Simulation summary

At the HSE06 level, the La–La complex (La<sub>Ca</sub>–La<sub>Ca</sub>) in fluorite CaF<sub>2</sub> (charge-state-specific ground-state geometry) (remark: the supercell may bias an open shell's anisotropy; not checked against measurements) shows a change in defect formation energy at -1.5% volumetric strain under hydrostatic deformation, charge state +1, Fermi level at the VBM of 168 meV, a change in defect formation energy at +1.5% volumetric strain under hydrostatic deformation, charge state +1, Fermi level at the VBM of -159 meV, a change in defect formation energy at -2% biaxial strain in the (001) plane, most favorable orientation, charge state +1, Fermi level at the VBM of 338 meV, a change in defect formation energy at +2% biaxial strain in the (001) plane, most favorable orientation, charge state +1, Fermi level at the VBM of -221 meV, a formation enthalpy change of the defect in charge state +1 with uniaxial loading along [110] to -1% strain, preferred orientation, Fermi energy at the valence-band edge of 29 meV and a formation enthalpy change of the defect in charge state +1 with uniaxial loading along [110] to +1% strain, preferred orientation, Fermi energy at the valence-band edge of -32 meV.
At the HSE06 level, the Si–S complex (Si<sub>As</sub>–S<sub>As</sub>) in zinc-blende GaAs (charge-state-specific ground-state geometry) shows a ΔE<sub>f</sub> (q = 0) at a hydrostatic volume change ΔV/V<sub>0</sub> = -1.5% of -27 meV, a ΔE<sub>f</sub> (q = 0) at a hydrostatic volume change ΔV/V<sub>0</sub> = +1.5% of 24 meV, a change in defect formation energy at -2% biaxial strain in the (001) plane, most favorable orientation, charge state 0 of -55 meV, a change in defect formation energy at +2% biaxial strain in the (001) plane, most favorable orientation, charge state 0 of 28 meV, a strain-induced shift in formation energy for the lowest-energy defect orientation, uniaxial stress along [110], -1% strain, q = 0 of -13 meV and a strain-induced shift in formation energy for the lowest-energy defect orientation, uniaxial stress along [110], +1% strain, q = 0 of 6 meV.
According to HSE06, the H–Ca complex (H<sub>i</sub>–Ca<sub>Zr</sub>) in monoclinic ZrO<sub>2</sub> (space group P2<sub>1</sub>/c) (charge-state-specific ground-state geometry) (remark: not checked against measurements) has a change in defect formation energy at -1.5% volumetric strain under hydrostatic deformation, charge state -1, Fermi level at the VBM of 151 meV, a change in defect formation energy at +1.5% volumetric strain under hydrostatic deformation, charge state -1, Fermi level at the VBM of -144 meV, a ΔE<sub>form</sub> (-2% biaxial strain, (001) plane, q = -1, E<sub>F</sub> at VBM) of 414 meV, a ΔE<sub>form</sub> (+2% biaxial strain, (001) plane, q = -1, E<sub>F</sub> at VBM) of -339 meV, a ΔE^f (q = -1, E<sub>F</sub> = E<sub>v</sub>, σ ∥ [100], ε = -1%) of 102 meV and a ΔE^f (q = -1, E<sub>F</sub> = E<sub>v</sub>, σ ∥ [100], ε = +1%) of -105 meV.
At the HSE06 level, the vacancy–N complex (Vac<sub>La</sub>–N<sub>O</sub>) in rhombohedral LaAlO<sub>3</sub> (charge-state-specific ground-state geometry) (remark: rough, as the host's stress is far from linear; the supercell may bias an open shell's anisotropy; not checked against measurements) shows a change in defect formation energy at -1.5% volumetric strain under hydrostatic deformation, charge state -3, Fermi level at the VBM of 50 meV, a change in defect formation energy at +1.5% volumetric strain under hydrostatic deformation, charge state -3, Fermi level at the VBM of -55 meV, a ΔE<sub>form</sub> (+2% biaxial strain, (001) plane, q = -3, E<sub>F</sub> at VBM) of -320 meV, a formation enthalpy change of the defect in charge state -3 with uniaxial loading along [100] to -1% strain, preferred orientation, Fermi energy at the valence-band edge of -236 meV and a formation enthalpy change of the defect in charge state -3 with uniaxial loading along [100] to +1% strain, preferred orientation, Fermi energy at the valence-band edge of -107 meV.
According to HSE06, a Pb-on-Zn substitution in zinc-blende ZnS (space group F-43m) (charge-state-specific ground-state geometry) (remark: not checked against measurements) has a ΔE<sub>f</sub> (q = 0) at a hydrostatic volume change ΔV/V<sub>0</sub> = -1.5% of 172 meV, a ΔE<sub>f</sub> (q = 0) at a hydrostatic volume change ΔV/V<sub>0</sub> = +1.5% of -167 meV, an E<sub>form</sub>(ε<sub>biax</sub> = -2%) − E<sub>form</sub>(ε<sub>biax</sub> = 0), (001) plane, q = 0 of 178 meV, an E<sub>form</sub>(ε<sub>biax</sub> = +2%) − E<sub>form</sub>(ε<sub>biax</sub> = 0), (001) plane, q = 0 of -193 meV, a ΔE^f (q = 0, σ ∥ [110], ε = -1%) of 43 meV and a ΔE^f (q = 0, σ ∥ [110], ε = +1%) of -51 meV.
According to HSE06, the Li–Al complex (Li<sub>Zn</sub>–Al<sub>Zn</sub>) in wurtzite ZnO (space group P6<sub>3</sub>mc) (charge-state-specific ground-state geometry) (remark: not checked against measurements) has a ΔE<sub>f</sub> (q = 0) at a hydrostatic volume change ΔV/V<sub>0</sub> = -1.5% of -98 meV, a ΔE<sub>f</sub> (q = 0) at a hydrostatic volume change ΔV/V<sub>0</sub> = +1.5% of 87 meV, an E<sub>form</sub>(ε<sub>biax</sub> = -2%) − E<sub>form</sub>(ε<sub>biax</sub> = 0), (001) plane, q = 0 of -146 meV, an E<sub>form</sub>(ε<sub>biax</sub> = +2%) − E<sub>form</sub>(ε<sub>biax</sub> = 0), (001) plane, q = 0 of 129 meV, a strain-induced shift in formation energy for the lowest-energy defect orientation, uniaxial stress along [100], -1% strain, q = 0 of -20 meV and a strain-induced shift in formation energy for the lowest-energy defect orientation, uniaxial stress along [100], +1% strain, q = 0 of 18 meV.
According to HSE06, Hf on Al's site next to Zr on Al's site in α-Al2O3 (space group R-3c) (in its lowest form at each charge) (remark: the supercell may bias an open shell's anisotropy; not checked against measurements) has a change in defect formation energy at -1.5% volumetric strain under hydrostatic deformation, charge state +1, Fermi level at the VBM of 532 meV, a change in defect formation energy at +1.5% volumetric strain under hydrostatic deformation, charge state +1, Fermi level at the VBM of -513 meV, a ΔE<sub>form</sub> (-2% biaxial strain, (001) plane, q = +1, E<sub>F</sub> at VBM) of 1393 meV, a ΔE<sub>form</sub> (+2% biaxial strain, (001) plane, q = +1, E<sub>F</sub> at VBM) of -1097 meV, a formation enthalpy change of the defect in charge state +1 with uniaxial loading along [100] to -1% strain, preferred orientation, Fermi energy at the valence-band edge of 239 meV and a formation enthalpy change of the defect in charge state +1 with uniaxial loading along [100] to +1% strain, preferred orientation, Fermi energy at the valence-band edge of -197 meV.
According to HSE06, the Nb–In complex (Nb<sub>Hf</sub>–In<sub>Hf</sub>) in monoclinic HfO<sub>2</sub> (charge-state-specific ground-state geometry) (remark: not checked against measurements) has a ΔE<sub>f</sub> (q = 0) at a hydrostatic volume change ΔV/V<sub>0</sub> = -1.5% of -13 meV, a ΔE<sub>f</sub> (q = 0) at a hydrostatic volume change ΔV/V<sub>0</sub> = +1.5% of 9 meV, an E<sub>form</sub>(ε<sub>biax</sub> = -2%) − E<sub>form</sub>(ε<sub>biax</sub> = 0), (001) plane, q = 0 of -115 meV, an E<sub>form</sub>(ε<sub>biax</sub> = +2%) − E<sub>form</sub>(ε<sub>biax</sub> = 0), (001) plane, q = 0 of 58 meV, a ΔE^f (q = 0, σ ∥ [100], ε = -1%) of -13 meV and a ΔE^f (q = 0, σ ∥ [100], ε = +1%) of 11 meV.
According to HSE06, the Ni–Se complex (Ni<sub>i</sub>–Se<sub>Si</sub>) in c-Si (charge-state-specific ground-state geometry) has a change in defect formation energy at -1.5% volumetric strain under hydrostatic deformation, charge state +1, Fermi level at the VBM of 94 meV, a change in defect formation energy at +1.5% volumetric strain under hydrostatic deformation, charge state +1, Fermi level at the VBM of -92 meV, a change in defect formation energy at -2% biaxial strain in the (001) plane, most favorable orientation, charge state +1, Fermi level at the VBM of 135 meV, a change in defect formation energy at +2% biaxial strain in the (001) plane, most favorable orientation, charge state +1, Fermi level at the VBM of -58 meV, a formation enthalpy change of the defect in charge state +1 with uniaxial loading along [110] to -1% strain, preferred orientation, Fermi energy at the valence-band edge of 74 meV and a formation enthalpy change of the defect in charge state +1 with uniaxial loading along [110] to +1% strain, preferred orientation, Fermi energy at the valence-band edge of -24 meV.
According to HSE06, the vacancy–Zr complex (Vac<sub>Sc</sub>–Zr<sub>Sc</sub>) in cubic Sc<sub>2</sub>O<sub>3</sub> (space group Ia-3) (charge-state-specific ground-state geometry) (remark: not checked against measurements) has a change in defect formation energy at -1.5% volumetric strain under hydrostatic deformation, charge state -2, Fermi level at the VBM of 153 meV, a change in defect formation energy at +1.5% volumetric strain under hydrostatic deformation, charge state -2, Fermi level at the VBM of -162 meV, a change in defect formation energy at -2% biaxial strain in the (001) plane, most favorable orientation, charge state -2, Fermi level at the VBM of 30 meV, a change in defect formation energy at +2% biaxial strain in the (001) plane, most favorable orientation, charge state -2, Fermi level at the VBM of -478 meV, a formation enthalpy change of the defect in charge state -2 with uniaxial loading along [110] to -1% strain, preferred orientation, Fermi energy at the valence-band edge of -30 meV and a formation enthalpy change of the defect in charge state -2 with uniaxial loading along [110] to +1% strain, preferred orientation, Fermi energy at the valence-band edge of -120 meV.
According to HSE06, an Au-on-Si substitution in zinc-blende Si<sub>0.5</sub>Ge<sub>0.5</sub> (ordered alloy, lowest-energy configuration for each charge state) (remark: the spin is unsure; not checked against measurements) has a change in defect formation energy at -1.5% volumetric strain under hydrostatic deformation, charge state -1, Fermi level at the VBM of 40 meV, a change in defect formation energy at +1.5% volumetric strain under hydrostatic deformation, charge state -1, Fermi level at the VBM of -41 meV, a change in defect formation energy at -2% biaxial strain in the (001) plane, most favorable orientation, charge state -1, Fermi level at the VBM of -208 meV, a change in defect formation energy at +2% biaxial strain in the (001) plane, most favorable orientation, charge state -1, Fermi level at the VBM of -539 meV, a formation enthalpy change of the defect in charge state -1 with uniaxial loading along [110] to -1% strain, preferred orientation, Fermi energy at the valence-band edge of -108 meV and a formation enthalpy change of the defect in charge state -1 with uniaxial loading along [110] to +1% strain, preferred orientation, Fermi energy at the valence-band edge of -130 meV.
According to HSE06, the Ti–B complex (Ti<sub>Mg</sub>–B<sub>Mg</sub>) in rock-salt MgO (charge-state-specific ground-state geometry) (remark: not checked against measurements) has a change in defect formation energy at -1.5% volumetric strain under hydrostatic deformation, charge state +3, Fermi level at the VBM of 98 meV, a change in defect formation energy at +1.5% volumetric strain under hydrostatic deformation, charge state +3, Fermi level at the VBM of -102 meV, a change in defect formation energy at -2% biaxial strain in the (001) plane, most favorable orientation, charge state +3, Fermi level at the VBM of 242 meV, a change in defect formation energy at +2% biaxial strain in the (001) plane, most favorable orientation, charge state +3, Fermi level at the VBM of -154 meV, a formation enthalpy change of the defect in charge state +3 with uniaxial loading along [110] to -1% strain, preferred orientation, Fermi energy at the valence-band edge of 95 meV and a formation enthalpy change of the defect in charge state +3 with uniaxial loading along [110] to +1% strain, preferred orientation, Fermi energy at the valence-band edge of 67 meV.
At the HSE06 level, the F–B complex (F<sub>O</sub>–B<sub>Be</sub>) in wurtzite BeO (space group P6<sub>3</sub>mc) (charge-state-specific ground-state geometry) (remark: not checked against measurements) shows a change in defect formation energy at -1.5% volumetric strain under hydrostatic deformation, charge state +1, Fermi level at the VBM of 63 meV, a change in defect formation energy at +1.5% volumetric strain under hydrostatic deformation, charge state +1, Fermi level at the VBM of -64 meV, a ΔE<sub>form</sub> (-2% biaxial strain, (001) plane, q = +1, E<sub>F</sub> at VBM) of 208 meV, a ΔE<sub>form</sub> (+2% biaxial strain, (001) plane, q = +1, E<sub>F</sub> at VBM) of -130 meV, a formation enthalpy change of the defect in charge state +1 with uniaxial loading along [100] to -1% strain, preferred orientation, Fermi energy at the valence-band edge of -30 meV and a formation enthalpy change of the defect in charge state +1 with uniaxial loading along [100] to +1% strain, preferred orientation, Fermi energy at the valence-band edge of -56 meV.
According to HSE06, Zr on Al's site next to interstitial N in wurtzite AlN (space group P63mc) (in its lowest form at each charge) (remark: not checked against measurements) has a change in defect formation energy at -1.5% volumetric strain under hydrostatic deformation, charge state -2, Fermi level at the VBM of 353 meV, a change in defect formation energy at +1.5% volumetric strain under hydrostatic deformation, charge state -2, Fermi level at the VBM of -346 meV, a ΔE<sub>form</sub> (-2% biaxial strain, (001) plane, q = -2, E<sub>F</sub> at VBM) of 1292 meV, a ΔE<sub>form</sub> (+2% biaxial strain, (001) plane, q = -2, E<sub>F</sub> at VBM) of -1325 meV, a formation enthalpy change of the defect in charge state -2 with uniaxial loading along [100] to -1% strain, preferred orientation, Fermi energy at the valence-band edge of 188 meV and a formation enthalpy change of the defect in charge state -2 with uniaxial loading along [100] to +1% strain, preferred orientation, Fermi energy at the valence-band edge of -268 meV.
According to HSE06, a Pd-on-Sn substitution in rutile SnO<sub>2</sub> (space group P4<sub>2</sub>/mnm) (charge-state-specific ground-state geometry) (remark: the supercell may bias an open shell's anisotropy; not checked against measurements) has a change in defect formation energy at -1.5% volumetric strain under hydrostatic deformation, charge state +1, Fermi level at the VBM of -87 meV, a change in defect formation energy at +1.5% volumetric strain under hydrostatic deformation, charge state +1, Fermi level at the VBM of 78 meV, a ΔE<sub>form</sub> (-2% biaxial strain, (001) plane, q = +1, E<sub>F</sub> at VBM) of -235 meV, a ΔE<sub>form</sub> (+2% biaxial strain, (001) plane, q = +1, E<sub>F</sub> at VBM) of 186 meV, a ΔE^f (q = +1, E<sub>F</sub> = E<sub>v</sub>, σ ∥ [100], ε = -1%) of -25 meV and a ΔE^f (q = +1, E<sub>F</sub> = E<sub>v</sub>, σ ∥ [100], ε = +1%) of 18 meV.
At the HSE06 level, the Si–Mg complex (Si<sub>In</sub>–Mg<sub>In</sub>) in zinc-blende InP (charge-state-specific ground-state geometry) shows a ΔE<sub>f</sub> (q = 0) at a hydrostatic volume change ΔV/V<sub>0</sub> = -1.5% of -132 meV, a ΔE<sub>f</sub> (q = 0) at a hydrostatic volume change ΔV/V<sub>0</sub> = +1.5% of 125 meV, a change in defect formation energy at -2% biaxial strain in the (001) plane, most favorable orientation, charge state 0 of -178 meV, a change in defect formation energy at +2% biaxial strain in the (001) plane, most favorable orientation, charge state 0 of 133 meV, a strain-induced shift in formation energy for the lowest-energy defect orientation, uniaxial stress along [110], -1% strain, q = 0 of -43 meV and a strain-induced shift in formation energy for the lowest-energy defect orientation, uniaxial stress along [110], +1% strain, q = 0 of 30 meV.
At the HSE06 level, Ge on Y's site next to Zr on Y's site in cubic Y2O3 (space group Ia-3) (in its lowest form at each charge) (remark: the supercell may bias an open shell's anisotropy; not checked against measurements) shows a change in defect formation energy at -1.5% volumetric strain under hydrostatic deformation, charge state -1, Fermi level at the VBM of 15 meV, a change in defect formation energy at +1.5% volumetric strain under hydrostatic deformation, charge state -1, Fermi level at the VBM of -23 meV, a change in defect formation energy at -2% biaxial strain in the (001) plane, most favorable orientation, charge state -1, Fermi level at the VBM of -132 meV, a change in defect formation energy at +2% biaxial strain in the (001) plane, most favorable orientation, charge state -1, Fermi level at the VBM of -221 meV, a formation enthalpy change of the defect in charge state -1 with uniaxial loading along [110] to -1% strain, preferred orientation, Fermi energy at the valence-band edge of -68 meV and a formation enthalpy change of the defect in charge state -1 with uniaxial loading along [110] to +1% strain, preferred orientation, Fermi energy at the valence-band edge of -61 meV.
At the HSE06 level, the vacancy–Te complex (Vac<sub>In</sub>–Te<sub>As</sub>) in CuAu-I ordered In<sub>0.5</sub>Ga<sub>0.5</sub>As (space group P-4m2) (ordered alloy, lowest-energy configuration for each charge state) (remark: not checked against measurements) shows a change in defect formation energy at -1.5% volumetric strain under hydrostatic deformation, charge state -2, Fermi level at the VBM of -102 meV, a change in defect formation energy at +1.5% volumetric strain under hydrostatic deformation, charge state -2, Fermi level at the VBM of 86 meV, a ΔE<sub>form</sub> (-2% biaxial strain, (001) plane, q = -2, E<sub>F</sub> at VBM) of -349 meV, a ΔE<sub>form</sub> (+2% biaxial strain, (001) plane, q = -2, E<sub>F</sub> at VBM) of 200 meV, a ΔE<sub>form</sub> (-1% strain, uniaxial stress ∥ [100] of tetragonal cell, q = -2, E<sub>F</sub> at VBM, most stable orientation) of -162 meV and a ΔE<sub>form</sub> (+1% strain, uniaxial stress ∥ [100] of tetragonal cell, q = -2, E<sub>F</sub> at VBM, most stable orientation) of -6 meV.
According to HSE06, the Si–Ca complex (Si<sub>Ga</sub>–Ca<sub>Ga</sub>) in wurtzite GaN (space group P6<sub>3</sub>mc) (charge-state-specific ground-state geometry) (remark: not checked against measurements) has a ΔE<sub>f</sub> (q = 0) at a hydrostatic volume change ΔV/V<sub>0</sub> = -1.5% of 98 meV, a ΔE<sub>f</sub> (q = 0) at a hydrostatic volume change ΔV/V<sub>0</sub> = +1.5% of -97 meV, an E<sub>form</sub>(ε<sub>biax</sub> = -2%) − E<sub>form</sub>(ε<sub>biax</sub> = 0), (001) plane, q = 0 of 285 meV, an E<sub>form</sub>(ε<sub>biax</sub> = +2%) − E<sub>form</sub>(ε<sub>biax</sub> = 0), (001) plane, q = 0 of -322 meV, a strain-induced shift in formation energy for the lowest-energy defect orientation, uniaxial stress along [100], -1% strain, q = 0 of 36 meV and a strain-induced shift in formation energy for the lowest-energy defect orientation, uniaxial stress along [100], +1% strain, q = 0 of -81 meV.
According to HSE06, the vacancy–Mg complex (Vac<sub>O</sub>–Mg<sub>Hf</sub>) in ordered Hf<sub>0.5</sub>Zr<sub>0.5</sub>O<sub>2</sub> (space group Pc) (ordered alloy, lowest-energy configuration for each charge state) (remark: not checked against measurements) has a ΔE<sub>f</sub> (q = 0) at a hydrostatic volume change ΔV/V<sub>0</sub> = -1.5% of -1 meV, a ΔE<sub>f</sub> (q = 0) at a hydrostatic volume change ΔV/V<sub>0</sub> = +1.5% of -15 meV, an E<sub>form</sub>(ε<sub>biax</sub> = -2%) − E<sub>form</sub>(ε<sub>biax</sub> = 0), (001) plane, q = 0 of -185 meV, an E<sub>form</sub>(ε<sub>biax</sub> = +2%) − E<sub>form</sub>(ε<sub>biax</sub> = 0), (001) plane, q = 0 of 34 meV, a ΔE^f (q = 0, σ ∥ [100], ε = -1%) of -40 meV and a ΔE^f (q = 0, σ ∥ [100], ε = +1%) of 25 meV.
At the HSE06 level, the Si–Mg complex (Si<sub>C</sub>–Mg<sub>Si</sub>) in 4H-SiC (space group P6<sub>3</sub>mc) (charge-state-specific ground-state geometry) (remark: not checked against measurements) shows a change in defect formation energy at -1.5% volumetric strain under hydrostatic deformation, charge state +3, Fermi level at the VBM of 227 meV, a change in defect formation energy at +1.5% volumetric strain under hydrostatic deformation, charge state +3, Fermi level at the VBM of -229 meV, a ΔE<sub>form</sub> (-2% biaxial strain, (001) plane, q = +3, E<sub>F</sub> at VBM) of 670 meV, a ΔE<sub>form</sub> (+2% biaxial strain, (001) plane, q = +3, E<sub>F</sub> at VBM) of -272 meV, a formation enthalpy change of the defect in charge state +3 with uniaxial loading along [100] to -1% strain, preferred orientation, Fermi energy at the valence-band edge of 209 meV and a formation enthalpy change of the defect in charge state +3 with uniaxial loading along [100] to +1% strain, preferred orientation, Fermi energy at the valence-band edge of -116 meV.
At the HSE06 level, the Y–N complex (Y<sub>Ti</sub>–N<sub>O</sub>) in anatase TiO<sub>2</sub> (space group I4<sub>1</sub>/amd) (charge-state-specific ground-state geometry) (remark: the supercell may bias an open shell's anisotropy; not checked against measurements) shows a change in defect formation energy at -1.5% volumetric strain under hydrostatic deformation, charge state +1, Fermi level at the VBM of 402 meV, a ΔE<sub>form</sub> (-2% biaxial strain, (001) plane, q = +1, E<sub>F</sub> at VBM) of 267 meV and a formation enthalpy change of the defect in charge state +1 with uniaxial loading along [100] to -1% strain, preferred orientation, Fermi energy at the valence-band edge of 38 meV.
According to HSE06, a Hg-on-Ge substitution in rutile GeO<sub>2</sub> (space group P4<sub>2</sub>/mnm) (charge-state-specific ground-state geometry) (remark: the supercell may bias an open shell's anisotropy; not checked against measurements) has a ΔE<sub>f</sub> (q = 0) at a hydrostatic volume change ΔV/V<sub>0</sub> = -1.5% of 264 meV, a ΔE<sub>f</sub> (q = 0) at a hydrostatic volume change ΔV/V<sub>0</sub> = +1.5% of -254 meV, an E<sub>form</sub>(ε<sub>biax</sub> = -2%) − E<sub>form</sub>(ε<sub>biax</sub> = 0), (001) plane, q = 0 of 369 meV, an E<sub>form</sub>(ε<sub>biax</sub> = +2%) − E<sub>form</sub>(ε<sub>biax</sub> = 0), (001) plane, q = 0 of -282 meV, a ΔE^f (q = 0, σ ∥ [100], ε = -1%) of 41 meV and a ΔE^f (q = 0, σ ∥ [100], ε = +1%) of -48 meV.